Computed values

Calculations on a (112̄0) slab of TaNbC [P3m1] (6.2 Å thick layer) with HSE06 yield a vacuum work function of 3.31 eV. Calculations on a (101) slab of VRu₃Ge₂ [P4/mmm] (5.7 Å thick layer) with r2SCAN yield a vacuum work function of 4.42 eV. Calculations on a (101̄1) slab of Nb₇Fe₆ [R3̄m] (4.2 Å thick layer) with r2SCAN yield a vacuum work function of 4.01 eV. With PBEsol, we obtain for a (110) slab of rutile lead dioxide (14.1 Å thick layer) a vacuum work function of 7.46 eV. Calculations on a (100) slab of Fe₂Pt₂PdNi₂ [C2/m] (8.1 Å thick layer) with r2SCAN+rVV10 yield a vacuum work function of 4.61 eV. With r2SCAN+SOC, we obtain for a (0001) slab of Ta₃Mo₄ [R3̄m] (13.0 Å thick layer) a vacuum work function of 3.92 eV. Calculations on a (100) slab of Cu₈Si [I4/mmm] (11.3 Å thick layer) with r2SCAN yield a vacuum work function of 4.39 eV. With HISS, we obtain for a (001) slab of Ti₃Nb₂C₄ [C2/m] (13.1 Å thick layer) a vacuum work function of 3.39 eV. With WC, we obtain for a (112̄0) slab of V₃Ru₄Zn [R3̄m] (8.4 Å thick layer) a vacuum work function of 4.55 eV. Calculations on a (112̄0) slab of La₄Au₂Ag₃ [P3̄m1] (10.2 Å thick layer) with PBEsol yield a vacuum work function of 3.07 eV. Calculations on a (112̄0) slab of CuAl₄ [R3̄m] (11.2 Å thick layer) with LDA yield a vacuum work function of 4.11 eV. With r2SCAN, we obtain for a (110) slab of Rh₄Cu [I4/m] (8.4 Å thick layer) a vacuum work function of 4.75 eV. Calculations on a (100) slab of LaZnRhGe₂ [I4̄m2] (6.2 Å thick layer) with r2SCAN+SOC yield a vacuum work function of 3.83 eV. With PBEsol, we obtain for a (110) slab of Sc₃CP [Cmcm] (10.0 Å thick layer) a vacuum work function of 3.36 eV. Calculations on a (100) slab of HfRuPtSi₂ [I4̄m2] (7.9 Å thick layer) with r2SCAN yield a vacuum work function of 4.73 eV. Calculations on a (112̄0) slab of BaCaIrGa [R3m] (6.5 Å thick layer) with r2SCAN+D3(BJ)-ATM+SOC yield a vacuum work function of 2.68 eV. With r2SCAN+rVV10, we obtain for the (100) surface of SrCo2Ga5 [Immm] (9.9 Å film) a vacuum work function of 4.07 eV. Calculations on the (11-20) surface of MoGeO2 [R-3m] (5.6 Å film) with vdW-DF2 yield a vacuum work function of 4.56 eV. With PBEsol, we obtain for a (10-10) film of ScZr₂N₃ (~11 Å thick ({211} of the parent cubic lattice), outermost N replaced by C) a vacuum work function of 3.91 eV. Calculations on a (111) slab of Hf₆Zr₂N [Fm3̄m] (20.6 Å thick layer) with r2SCAN+SOC yield a vacuum work function of 4.52 eV. With r2SCAN+D3(BJ), we obtain for a (112̄0) slab of Y₄RuCu₂Zn [R3̄m] (9.7 Å thick layer) a vacuum work function of 3.22 eV. Calculations on a (010) slab of Ag₅Cu [Cm] (8.5 Å thick layer) with HSE06 yield a vacuum work function of 4.01 eV. With PBEsol, we obtain for a (110) slab of Co₄CuGa₅ [P4/mmm] (4.0 Å thick layer) a vacuum work function of 4.77 eV. With HSE06, we obtain for the (001) surface of Sc2NiAl4Ge2 [I4/mmm] (9.3 Å film) a vacuum work function of 3.21 eV.